First-principles data

| compound | space group | case | functional | remark | D(E) averaged from about 0.4 eV below to about 0.4 eV above E$_F$ [states/eV per atom] |
|---|---|---|---|---|---|
| CaYPd6 | P4/mmm | - | HSE06 | - | 0.357 |
| ZnSn$_2$BeTe$_4$ | P-1 | - | r2SCAN | - | 0.250 |
| Ge$_5$Si$_2$C$_9$ | P1 | Sn$_{\mathrm{Ge}}$ center (site 2 of 5), 1 out of 15 | vdW-DF3-opt1 | - | 0.159 |
| Ir$_3$Zr$_5$ | P6$_3$/mcm | Ti$_{\mathrm{Zr}}$ center (8-fold site), 1 out of 20 | MS-PBEl | - | 0.858 |
| La3Co2Ni4 | C2/m | Ba substituting for La (site 2 of 2), 1 in 9 | GAM | - | 1.032 |
| Ga3AlN2Sb2 | P1 | neutral Sb vacancy (next to 2 Al, 2 Ga and 4 Sb), 32-atom cell | PBEsol | - | 0.210 |
| Cu2ZnSnSe2Te2 | Fmm2 | Cd substituting for Cu, 1 in 8 | LDA | - | 0.213 |
| Pt$_4$Mo | C2/m | - | OFR2 | - | 0.911 |
| LaRh2GaGe | I4mm | - | BLYP | - | 0.532 |
| Fe$_4$Ga$_4$N | I4/mmm | - | PBEsol | doubtful | 0.924 |
| MoRuAl | I4mm | - | HSE12s | - | 0.400 |
| In$_2$PtY$_6$ | P-62m | - | HSE06 | - | 0.975 |